Calculated properties

At the PBE0-D3(BJ)//ωB97X-D3(BJ) level, the gas-phase dissociative ionization e⁻ + MoO2Cl(NEtMe) → MoO2(NEtMe)⁺ + Cl + 2 e⁻ (remark: not checked against measurements) shows a 0 K thermochemical threshold energy of 12.22 eV.